compound, case, theory, remark, result
polar orthorhombic zirconium oxide, nickel-on-zirconium substitution, G₀W₀@r²SCAN + r²SCAN relaxation energies, less sure for a partly filled d or f shell; the host's gap may be too narrow; not converged with the cell's size; not checked against measurements, trap level E_t − E_v (-/0) 1.49 eV
Ti interstitial impurity inside a free-standing trigonal-prismatic (2H) WSe2 monolayer, -, HSE06, the same atoms are lower as another defect; such values missed their lab check, trap level E_t − E_v (0/+) 0.14 eV; trap depth E_c − E_t (0/+) 1.93 eV; absolute (+1/0) transition level (vacuum level = 0) -5.33 eV; trap level E_t − E_v (-/0) 1.84 eV; trap depth E_c − E_t (-/0) 0.24 eV; absolute (0/-1) transition level (vacuum level = 0) -3.63 eV
β-trisilicon tetranitride, phosphorus interstitial, HSE06, a lower state may be missing; the host's gap may be too narrow; this method missed its lab check, trap level E_t − E_v (+/2+) 1.60 eV; trap depth E_c − E_t (+/2+) 4.16 eV; trap level E_t − E_v (0/+) 2.38 eV; trap depth E_c − E_t (0/+) 3.39 eV; trap level E_t − E_v (-/0) 3.06 eV; trap depth E_c − E_t (-/0) 2.71 eV
1T-hafnium disulphide, boron interstitial, r²SCAN+rVV10 with HSE06 band edges + a hydrogenic model with r²SCAN's band mass, a lower state may be missing, trap level E_t − E_v (+/2+) 1.76 eV; trap depth E_c − E_t (+/2+) 0.10 eV; trap level E_t − E_v (0/+) 1.83 eV; trap depth E_c − E_t (0/+) 0.02 eV